Calculated properties

Crystal & Space group & experimental value & Theory & Result \\
\hline
CsSi$_{13}$P$_3$ & Pmmn, #59 & - & r²SCAN+rVV10 & mass per unit volume 2.65 g/cm3; energy relative to the most stable decomposition products 14 meV atom⁻¹; cohesive energy 4.51 eV atom⁻¹ \\
V$_{16}$Cd$_8$C$_{11}$ & R$\bar{3}$m, #166 & - & r2SCAN & mass per unit volume 7.12 g/cm3; cohesive energy 5.21 eV atom⁻¹; density of states at the Fermi energy 0.49 per eV per atom \\
Eu2Hf7N11 & C2/m & - & r2SCAN & mass per unit volume 11.07 g/cm3; energy relative to the most stable decomposition products -3 meV atom⁻¹; cohesive energy 6.92 eV atom⁻¹; density of states at the Fermi energy 0.45 per eV per atom \\
PbO$_2$ & Pnma, #62 & PbO2 (P42/mnm): cohesive energy = 970.7 kJ/mol, or 3.354 eV per atom (298.15 K, atomisation enthalpy at 298 K); PbO2 (tetragonal, P42/mnm): density = 9.37 g/cm³ & r2SCAN & mass per unit volume 8.99 g/cm3; energy relative to the most stable decomposition products 65 meV atom⁻¹; cohesive energy 3.73 eV atom⁻¹ \\
HgB$_4$As$_4$S & I$\bar{4}$, #82 & - & r²SCAN+rVV10 & mass per unit volume 6.22 g/cm3; energy relative to the most stable decomposition products 330 meV atom⁻¹; cohesive energy 3.97 eV atom⁻¹ \\
Sc$_5$Pt$_{26}$Te$_{10}$ & I$\bar{4}$, #82 & - & r2SCAN & mass per unit volume 12.89 g/cm3; energy relative to the most stable decomposition products 25 meV atom⁻¹; cohesive energy 5.37 eV atom⁻¹; density of states at the Fermi energy 0.42 per eV per atom \\
Sc$_3$Ti$_{13}$C$_8$ & Pm$\bar{3}$m, #221 & - & r2SCAN & mass per unit volume 4.27 g/cm3; energy relative to the most stable decomposition products 82 meV atom⁻¹; cohesive energy 6.25 eV atom⁻¹; density of states at the Fermi energy 0.52 per eV per atom \\
Ag2Al2TeS3 & C2 & - & r2SCAN & mass per unit volume 4.39 g/cm3; energy relative to the most stable decomposition products 49 meV atom⁻¹; cohesive energy 3.77 eV atom⁻¹ \\
NaHf$_2$TaAl$_{10}$Si & P4/nmm, #129 & - & r2SCAN & mass per unit volume 5.55 g/cm3; energy relative to the most stable decomposition products 14 meV atom⁻¹; cohesive energy 4.50 eV atom⁻¹; density of states at the Fermi energy 0.18 per eV per atom \\
CsCu$_2$TaS$_4$ & C2/m, #12 & - & HSE06 & mass per unit volume 5.10 g/cm3; energy relative to the most stable decomposition products 139 meV atom⁻¹ \\
Ta2PtSe7 & C2/m & - & r²SCAN+rVV10 & mass per unit volume 8.23 g/cm3; energy relative to the most stable decomposition products 4 meV atom⁻¹; cohesive energy 4.89 eV atom⁻¹; density of states at the Fermi energy 0.10 per eV per atom \\
Co$_{24}$TaSe$_{50}$ & C2/m, #12 & - & r²SCAN+rVV10 & mass per unit volume 6.81 g/cm3; energy relative to the most stable decomposition products 58 meV atom⁻¹; cohesive energy 3.84 eV atom⁻¹; density of states at the Fermi energy 0.50 per eV per atom \\
SmThGe$_2$ & Cmcm, #63 & - & r2SCAN & mass per unit volume 8.29 g/cm3; energy relative to the most stable decomposition products 21 meV atom⁻¹; density of states at the Fermi energy 0.40 per eV per atom \\
NaTaNb12O33 & Amm2 & - & r2SCAN & mass per unit volume 4.42 g/cm3; energy relative to the most stable decomposition products 29 meV atom⁻¹; cohesive energy 6.69 eV atom⁻¹ \\
Ag$_3$NiF$_6$ & P2$_1$/c, #14 & - & r²SCAN+U & mass per unit volume 6.16 g/cm3; energy relative to the most stable decomposition products 12 meV atom⁻¹ \\
MoCrAl$_3$Si & P4mm, #99 & - & r2SCAN & mass per unit volume 4.86 g/cm3; energy relative to the most stable decomposition products 127 meV atom⁻¹; cohesive energy 4.30 eV atom⁻¹; density of states at the Fermi energy 0.46 per eV per atom \\
ε-Cu3Sn & Pmmn & density = 8.9 g/cm³ (orthorhombic Cu3Ti type) & r2SCAN & mass per unit volume 9.16 g/cm3; energy relative to the most stable decomposition products 32 meV atom⁻¹; cohesive energy 3.70 eV atom⁻¹; density of states at the Fermi energy 0.26 per eV per atom \\
ZrPd$_2$Pt & Cmcm, #63 & - & r2SCAN & mass per unit volume 12.88 g/cm3; energy relative to the most stable decomposition products -22 meV atom⁻¹; cohesive energy 5.86 eV atom⁻¹; density of states at the Fermi energy 0.17 per eV per atom \\
BaLuGaO2S2 & Pnma & - & r²SCAN+rVV10 & mass per unit volume 5.54 g/cm3; energy relative to the most stable decomposition products 180 meV atom⁻¹; cohesive energy 5.50 eV atom⁻¹ \\
Ba2GaNbO6 & P-3m1 & - & r2SCAN & mass per unit volume 6.53 g/cm3; energy relative to the most stable decomposition products 16 meV atom⁻¹; cohesive energy 5.97 eV atom⁻¹ \\
Mg(OH)2 & Fd-3m & Mg(OH)2 (P-3m1): cohesive energy = 2007 kJ/mol (standard enthalpy of atomisation); Mg(OH)2 (brucite, P-3m1): density = 2.4 g/cm³ & r2SCAN & mass per unit volume 2.12 g/cm3; energy relative to the most stable decomposition products 38 meV atom⁻¹; cohesive energy 4.25 eV atom⁻¹ \\
Pt$_{12}$Ge$_5$ & I4/m, #87 & - & r2SCAN & mass per unit volume 16.94 g/cm3; energy relative to the most stable decomposition products 58 meV atom⁻¹; cohesive energy 5.47 eV atom⁻¹; density of states at the Fermi energy 0.35 per eV per atom \\
Y$_4$In$_2$Se$_7$ & P2$_1$/m, #11 & - & r²SCAN+rVV10 & mass per unit volume 5.17 g/cm3; energy relative to the most stable decomposition products 78 meV atom⁻¹; cohesive energy 4.90 eV atom⁻¹ \\
MgHg2CdSe4 & I-42m & - & r²SCAN+rVV10 & mass per unit volume 6.32 g/cm3; energy relative to the most stable decomposition products 28 meV atom⁻¹; cohesive energy 2.58 eV atom⁻¹ \\